formula	space group	case	functional	remark	result
In3Ga2As2Sb3	R3m	Te substituting for As (next to 4 In), 1 in 8	DFT (r2SCAN)	doubtful: two programs disagree under PBEsol	c lattice constant 53.93 Å
TlNbOBr4	C2	sheet, 1 layer	optB88-vdW	-	E_vac − E_VBM 7.01 eV
(10-10) Y3Pd2Sn3 surface	P-62m	13.1 Å thin film	r²SCAN+SOC	-	workfunction 3.61 eV
L12 Fe3Ga	Pm-3m	niobium incorporated on the gallium sublattice (NbGa), 1 of 8 replaced	DFT (r2SCAN)	-	density of states N(E) averaged over approximately E_F ± 0.4 eV 0.561 states/eV per atom; near-E_F spin polarization -42.90 %; total spin magnetic moment of the cell 56.19 μB; max. atomic spin moment m_s 2.519 μB
Pt5PdNi6	Immm	-	PET-OMat-S (machine-learned potential)	-	formation energy from the elements -0.08 eV atom⁻¹
HfMo11Ge4	Cc	far pair	DFT (r2SCAN)	doubtful	energy of the pair relative to the two isolated defects 0.064 eV
Sc2C	R-3m	(11-20) surface, 13.2 Å film	DFT (r2SCAN)	-	density of states N(E) averaged over approximately E_F ± 0.2 eV 0.680 states/eV per atom
YbCuAl2	C2/m	-	HISS	-	density of states N(E) averaged over approximately E_F ± 0.4 eV 0.320 states/eV per atom
rhombohedral BaBiO3	R-3	(11-20) surface, 12.4 Å film	hybrid DFT (HSE06)	-	theoretical electronic band gap 1.75 eV
Ta5Nb2MoC8	C2/m	tungsten incorporated on the niobium sublattice (WNb), 1 of 4 replaced	r²SCAN+D3(BJ)	doubtful: it includes the strain energy of another functional's geometry	substitutional energy 1.81 eV
LuScTa2O8	C2	-	DFT-LDA	-	theoretical electronic band gap 3.72 eV
GaAlTeSe	P3m1	neutral Li interstitial, 48-atom cell, from the pure elements	DFT-LDA	doubtful: it includes the strain energy of another functional's geometry	ΔE_f -0.40 eV
In3Ga5Se6S2	Pm	-	r²SCAN+D3(BJ)	-	lattice constant a 6.621 Å; b 3.814 Å; c lattice constant 16.27 Å
Fe10O11	P-1	cobalt incorporated on the iron sublattice (CoFe) (site 3 of 5), 1 of 20 replaced	hybrid DFT (HSE06)	not the ground state	density of states N(E) averaged over approximately E_F ± 0.4 eV 0.029 states/eV per atom; near-E_F spin polarization -100 %; total spin magnetic moment of the cell 83 μB; max. atomic spin moment m_s 4.069 μB
SrY2Ni4Ga2	C2/m	-	hybrid DFT (HSE06)	doubtful: it includes the strain energy of another functional's geometry	formation energy from the elements -0.48 eV atom⁻¹
HfZrMoO6	Cm	-	MACE-MPA-0+D3(BJ) (machine-learned potential)	-	θ_D^el 509.4 K
SrCaAg2	-	(110) thin film, about 11 Å thick, with barium in place of the outermost calcium	DFT (r2SCAN)	-	workfunction 2.27 eV
Fe4IrCoSi2	P-4m2	-	DFT (PBEsol)	-	lattice constant a 3.985 Å; c lattice constant 5.664 Å
PdNi5Se8	F-43m	-	MACE-MPA-0 (machine-learned potential)	-	isotropic shear modulus μ (Hill approximation) 27.03 GPa; aggregate Young's modulus Y (VRH) 73.80 GPa; c11 121.0 GPa; c12 76.40 GPa; c44 30.75 GPa; polycrystalline Poisson's ratio ν (Hill average) 0.365
La2SnI2	P-3m1	atomically thin sheet, 3 ML	rVV10	-	E_vac − E_VBM 4.56 eV
(001) TiNbSi4 surface	C2/m	21.5 Å thin film	DFT-LDA	-	workfunction 4.46 eV
Ti4NiAl7	Immm	(001) surface, 12.0 Å film	hybrid DFT (HSE06)	-	workfunction 4.25 eV
TiMo2RuN4	P-3m1	-	PET-MAD-S 1.6 (machine-learned potential)	doubtful: the cell is unstable against strain in DFT	K_0 265 GPa
Sr3CaAl8	P3m1	lanthanum incorporated on the strontium sublattice (LaSr) (next to 12 Al and 4 Sr), 1 of 9 replaced	hybrid DFT (HSE06)	-	density of states N(E) averaged over approximately E_F ± 0.4 eV 0.411 states/eV per atom